DFT results

Crystal, System, Theory, Remark, Result
reaction Ir(cod)(Cp)* → Ir(cyclo[CCHCHCHCH])(cod)* + H* on Ir(211) precovered with 7.7 NH per nm², "1.82 nm² cell, cod: 1,5-cyclooctadiene", r2SCAN+rVV10//rev-vdW-DF2, the same calculation in rev-vdW-DF2 missed its lab check on clean surfaces' barriers; any barrier to entering the layer is left out, "apparent activation barrier, referenced to the gas-phase reactant -0.56 eV"
H2O2* dissociation into OOH* + H* on the Mo(110) surface at an acac coverage of 2.3 nm⁻², "1.75 nm² cell, acac: acetylacetonate", r2SCAN+rVV10//rev-vdW-DF2, "the same calculation in rev-vdW-DF2 missed its lab check on clean surfaces' barriers; the layer has a lower arrangement that the search missed; only an estimate, as no saddle converged; a reactant or product has no intact minimum", "apparent activation barrier, referenced to the gas-phase reactant -0.42 eV"
reaction AlH3(N(CH3)3)* → AlH3* + N(CH3)3* on Al-terminated Al3Ta(110) precovered with 7.2 Cl per nm², surface cell area 1.4 nm², optB88-vdW//rev-vdW-DF2, the same calculation in rev-vdW-DF2 missed its lab check on clean surfaces' barriers; the layer has a lower arrangement that the search missed; the surface itself rearranges; may include a further rebuilding of the surface; further bonds break past the saddle, "apparent activation barrier, referenced to the gas-phase reactant -0.34 eV; ΔE_TS relative to the clean surface (gas-phase reference for both) 0.64 eV"
CH3CH(CH3)OH* dissociation into CH3CH(CH2)OH* + H* on the Rh(111) surface at an acac coverage of 1.9 nm⁻², "1.57 nm² cell, acac: acetylacetonate", rev-vdW-DF2, this method missed its lab check on clean surfaces' barriers; any barrier to entering the layer is left out, "apparent activation barrier, referenced to the gas-phase reactant -0.29 eV"
"CH3CH(CH3)OH(ads) → CH3CH(CH3)O(ads) + H(ads) on Ru(0001) with 1.3 nm⁻² of preadsorbed 1,5-cyclooctadiene", "1.59 nm² cell, cod: 1,5-cyclooctadiene", optB88-vdW//rev-vdW-DF2, the same calculation in rev-vdW-DF2 missed its lab check on clean surfaces' barriers; any barrier to entering the layer is left out, "apparent activation barrier, referenced to the gas-phase reactant -0.22 eV"
reaction Sc(N(CH3)2)3* → Sc(CH3NCH2)(N(CH3)2)2* + H* on Al/Sc-terminated Al3Sc(111) precovered with 10.3 H per nm², surface cell area 2.03 nm², r2SCAN+rVV10//rev-vdW-DF2, the same calculation in rev-vdW-DF2 missed its lab check on clean surfaces' barriers, "apparent activation barrier, referenced to the gas-phase reactant -1.04 eV; ΔE_TS relative to the clean surface (gas-phase reference for both) 1.11 eV"
SiHCl3(ads) → SiHCl2(ads) + Cl(ads) over Cp-precovered (1.9 per nm²) Co/Si-terminated CoSi(100), surface cell area 1.56 nm², rev-vdW-DF2, this method missed its lab check on clean surfaces' barriers; any barrier to entering the layer is left out; DFT didn't follow the whole path, "apparent activation barrier, referenced to the gas-phase reactant -0.41 eV"
cyclo[C(CH2CH3)(SiI3)CHCHCHCH]* decomposition to adsorbed ethylcyclopentadienyl and SiI3* over Co/Si-terminated CoSi2(110), -, RPBE//rev-vdW-DF2, -, "apparent activation barrier, referenced to the gas-phase reactant 1.49 eV"
splitting of surface-bound SiHCl3 into adsorbed SiHCl2 and one chlorine adatom on the silicon-terminated (10-12) face of TaSi2 precovered with 17.7 tantalum atoms per square nanometer, surface cell area 1.53 nm², optB88-vdW//rev-vdW-DF2, the same calculation in rev-vdW-DF2 missed its lab check on clean surfaces' barriers; the layer has a lower arrangement that the search missed; the saddle is mainly another motion than the bond's breaking; further bonds break past the saddle, "apparent activation barrier, referenced to the gas-phase reactant -0.95 eV"
"Al(CH3)2Cl* → Al(CH3)Cl* + CH3* over NiAl(110) terminated by Al and Ni, CH3 precoverage 7.5 nm⁻²", surface cell area 0.94 nm², rev-vdW-DF2, "this method missed its lab check on clean surfaces' barriers; the layer has a lower arrangement that the search missed; the barrier may be far too high, as the path may not begin at the reactant's lowest pose; the saddle has no imaginary mode on a rigid slab; the layer rearranges into a higher form than its reference, and a lower one may exist", "apparent activation barrier, referenced to the gas-phase reactant 0.52 eV"
surface reaction Si2Cl6(a) → 2 SiCl3(a) on Si-terminated NbSi2 (10-12) precovered with 5.2 Br per square nanometre, surface cell area 1.53 nm², RPBE//rev-vdW-DF2, "the barrier may be too low, as DFT didn't follow the whole path", "apparent activation barrier, referenced to the gas-phase reactant 2.42 eV"
SiH3CH3* dissociation to CH3* and SiH3* on the Si-terminated Mo3Si(110) surface at a precoverage of 7.4 Br nm⁻², surface cell area 1.35 nm², RPBE//rev-vdW-DF2, the top lies below the separated reactants or products, "apparent activation barrier, referenced to the gas-phase reactant 2.45 eV"
splitting of surface-bound AlH(CH3)2 into adsorbed Al(CH3)2 and one hydrogen adatom on the aluminum-terminated (110) face of Al3Ti precovered with 6.4 iodine atoms per square nanometer, surface cell area 1.4 nm², optB88-vdW//rev-vdW-DF2, "the same calculation in rev-vdW-DF2 missed its lab check on clean surfaces' barriers; the layer has a lower arrangement that the search missed; the barrier may be far too high, as the path may not begin at the reactant's lowest pose; counts from the reactant's rearranged layer; the top may be too high, as its layer is in a higher form than the reactant's; any barrier to entering the layer is left out", "apparent activation barrier, referenced to the gas-phase reactant -0.61 eV"
reaction SiCl4* → SiCl3* + Cl* on Si-terminated PtSi(011) (axes b < a < c) precovered with 5.7 Cl per nm², surface cell area 1.58 nm², optB88-vdW//rev-vdW-DF2, "the same calculation in rev-vdW-DF2 missed its lab check on clean surfaces' barriers; the barrier may be too high, as the path starts above the reactants' lowest state; the saddle has no imaginary mode on a rigid slab; the layer rearranges into a higher form than its reference, and a lower one may exist", "apparent activation barrier, referenced to the gas-phase reactant 1.72 eV; ΔE_TS relative to the clean surface (gas-phase reference for both) 1.68 eV"
reaction SiHCl3* → SiCl3* + H* on Si-terminated tetragonal MoSi2(112) precovered with 1.8 C6H6 per nm², surface cell area 1.65 nm², optB88-vdW//rev-vdW-DF2, "the same calculation in rev-vdW-DF2 missed its lab check on clean surfaces' barriers; any barrier to entering the layer is left out; only an estimate, as no saddle converged", "apparent activation barrier, referenced to the gas-phase reactant -0.21 eV"
reaction Si3H8* → SiH3SiHSiH3* + H* on Si-terminated C54-TiSi2(111) precovered with 3.9 (Cp) per nm², surface cell area 1.82 nm², RPBE//rev-vdW-DF2, "the layer has a lower arrangement that the search missed; the surface itself rearranges; the layer rearranges into a higher form than its reference, and a lower one may exist; the barrier may be too low, as DFT didn't follow the whole path", "apparent activation barrier, referenced to the gas-phase reactant 2.95 eV"